When a Ga atom (bonded to 4 O at 1.82 to 1.87 Å) (the highest in coupling of 3 such) in amorphous In-Ga-Zn oxide (In:Ga:Zn = 4:1:1) (defect-free, quenched sample 5) is calculated with r2SCAN with semicore states (remark: such values missed their lab check; a learned potential made the glass; the sign means little, as η is near 1), the ⁷¹Ga quadrupole coupling constant (C_Q) is 12.0 MHz.

We ran r2SCAN on an O atom (bonded to 3 Ga; to 1 In and 2 Ga without the defect; 2.58 Å from the defect) at an O vacancy (charge +2; the missing O was bonded to 1 In and 2 Ga; nearest metals Ga at 2.1 Å, Ga at 2.4 Å, Ga at 2.8 Å, In at 3.2 Å and Ga at 3.4 Å) in amorphous In-Ga oxide (In:Ga = 1:2) (remark: such values missed their lab check; a learned potential made the glass; includes a lasting rearrangement of the glass) and found that its C_Q(¹⁷O) is 6.32 MHz and its quadrupolar asymmetry parameter ηQ is 0.66.

We ran HSE06-D3(BJ)//r2SCAN+rVV10 on the reaction N-H* + ZrCl4 → N-ZrCl3* + HCl (first ligand exchange) on AlN (101̄0) facet with one Al–NH₂ bond per top Al and one N–H bond per top N (simulation box cross-sectional area: 0.93 nm2) (remark: other bonds change too) and found that its computed thin-slab band gap including surface states after the reaction and removal of any gaseous product is 4.56 eV, its vacuum-aligned highest occupied eigenvalue of the slab in the final state without any gas-phase product is -7.29 eV and its E_LUMO of the reacted slab vs. vacuum (any gas-phase product removed) is -2.73 eV.

We ran DD-r2SCAN on zinc substituting for tin in rutile tin dioxide (P4₂/mnm, tetragonal) (total magnetic moment 1 μB for q = -1 and 0 μB for q = -2) and found that its (1−/2−) thermodynamic transition level above the valence band edge is 1.92 eV and its (1−/2−) thermodynamic transition level below the conduction band edge is 2.07 eV.

We ran r2SCAN+rVV10 on the band of the antisymmetric N-H stretch of hydrogen-bonded NH2 bonded to Si (one mode per cell) at the reacting site after the step Ru(chd)(CO)3 → Ru(chd)(CO)2* + CO (chd = 1,3-cyclohexadiene) on (0001) face of beta-Si₃N₄ carrying 6.0 NH₂ sites and 6.0 NH sites per nm² (computational cell 1.5 nm² in area) (remark: not checked against measurements; the product may have lower forms) and found that its out-of-plane IR intensity per cell is 32 km/mol.

When V_O defect in the interface region of a-La₂O₃ on a-HfO₂ (layer: amorphous HfO₂, distance from interface 1: 4.3 Å, bonded atoms: 3 Hf) is calculated with TASK (remark: one site in one model; a nearby site is lower; a lower state of another sort isn't counted; includes a wider rearrangement of the stack; a lower structure may be missing; the same calculation in HSE06 missed its lab check), the effective U for charge state +1 is 1.19 eV.

When a slab model of the tetragonal ZrO₂ (110) surface (P42/nmc, free-standing, 12 cation layers) (indices defined for lattice constants 3.6, 3.6, 5.2 Å, nothing adsorbed) is calculated with r2SCAN+rVV10 (remark: not checked against measurements; it may have no barrier to the lower form; only metastable), the excess energy over the most stable geometry identified for the same slab is 78 meV per cation.

We ran B3LYP-D4/C-PCM on the second intermediate in the aqueous cleavage of the Si-N bond of SiF3-NHSiH3 (a cluster model of silicon nitride) by F⁻ (4 further explicit waters, etchant at 1 mol/L, associative path; at this point: adduct) and found that its distance between the central Si and the leaving N is 1.817 Å, its Si-O bond length (entering group) is 1.939 Å and its angle between the newly formed bond and the leaving-group bond is 90 °.

When the germanium-vacancy pair (Ge_Y–V_O) in C-type yttria (charge 0, spin 1/2, on the Y site with 6 O at a mean 2.28 Å, about C1 symmetry, nucleus: Ge with 2 O at 1.92 Å, part of the defect and with the most spin) is calculated with HSE06 (remark: this charge is never the stable one; the isotropic part lacks core polarization), the principal HFCC A(⁷³Ge), smallest in magnitude is -197 MHz, the principal HFCC A(⁷³Ge), intermediate in magnitude is -200 MHz and the ⁷³Ge principal hyperfine coupling constant (largest in magnitude) is -250 MHz.

We ran rev-vdW-DF2//r2SCAN+rVV10 on the reaction AsH3(g) → AsH2* + H* (dissociative adsorption; AsH2 goes to the In atom and H to the Sb atom) at two bonded surface atoms (bare In and bare Sb) on clean InSb (110) (slab model with a 1.80 nm² lateral cell) (remark: r2SCAN+rVV10 missed its lab check on barriers) and found that its energy barrier measured from the adsorbed state is 1.09 eV, its ETS − E(separated reactants) is 0.66 eV and its ΔE‡_rev is 0.75 eV.

When a Ga atom (bonded to 4 O at 1.83 to 1.88 Å; 3.4 Å from the defect's centre; 4.5 Å into the amorphous InGaZn4O7 from the interface) at N on O's site with added H (charge +6; 4.0 Å into the amorphous InGaZn4O7 from the interface) in a stack of amorphous HfO₂ on an amorphous InGaZn₄O₇ substrate is calculated with PBEsol ΔSCF on HSE06 geometries (remark: atoms' shifts narrowly missed their lab check; one small model of the interface; includes a wider rearrangement of the stack; an unsure alignment; atoms move off their sites), the Ga 2p BE shift vs. the same atom without the defect is 0.54 eV, the ΔEB^initial(Ga 2p) vs. the same atom without the defect is 0.55 eV and the screening part of the defect-induced Ga 2p core-level shift (same atom, with vs. without the defect) is -0.01 eV.

When a C atom (in C6H5CoO; bonded to O and Co, and to 3 Ni of the surface) of the adsorbed product of the step CoCp(CO)2 → Co(C5H5)(CO)* + CO* on clean Ni(111) (coverage = 1.20/nm2) is calculated with PBEsol ΔSCF on r2SCAN+rVV10 geometries (remark: not checked against measurements; the product may have lower forms), the C 1s binding energy plus the adsorbate-free surface's work function, minus the 1s binding energy of C bonded to O and Co in gas-phase CoCp(CO)2 is -2.14 eV.

We ran r2SCAN on ordinary-density a-SiO₂ from a bond-switching model, with one extra W atom (ground-state site in each structural model, averaged over models) (remark: not checked against measurements; the glass is a bond-switching model) and found that its (3+/2+) thermodynamic transition level above the valence band edge is 0.58 eV, its (2+/1+) thermodynamic transition level above the valence band edge is 2.08 eV and its (1+/0) thermodynamic transition level above the valence band edge is 3.14 eV.

We ran LDA on rock salt ZnS with Mg on 8.33% of the cation sites (stress-free, one quasi-random Zn44Mg4S48 cell) (remark: not checked against measurements) and found that its a-axis lattice parameter is 4.995 Å.

When a Zn atom (bonded to 3 O at 1.98 to 2.23 Å and 1 Ga at 2.56 Å; 1.5 Å from the defect's centre; 6.5 Å into the amorphous InGa3Zn2O8 from the interface) at an O vacancy (charge 0; 6.5 Å into the amorphous InGa3Zn2O8 from the interface) in a stack of amorphous Al₂O₃ on an amorphous InGa₃Zn₂O₈ substrate is calculated with PBEsol ΔSCF on HSE06 geometries (remark: atoms' shifts narrowly missed their lab check; one small model of the interface), the Zn 2p BE shift vs. the same atom without the defect is -0.17 eV, the ΔEB^initial(Zn 2p) vs. the same atom without the defect is 0.53 eV and the screening part of the defect-induced Zn 2p core-level shift (same atom, with vs. without the defect) is -0.70 eV.

We ran BEEF-vdW on rev-vdW-DF2 geometries on an ordered monolayer of the phosphonic acid C10H6F17O3P (R-PO(OH)2 → RPO3H* + ½ H2, R = 1H,1H,2H,2H-perfluorodecyl) on bare (110)-oriented NiAl surface (Γ = 2.89 molecules nm⁻², 1/cell) (remark: not checked against measurements) and found that its reaction energy per molecule relative to the uncoated surface and gas-phase molecules (negative = favorable) is -2.83 eV and its work function of the bare surface is 4.91 eV.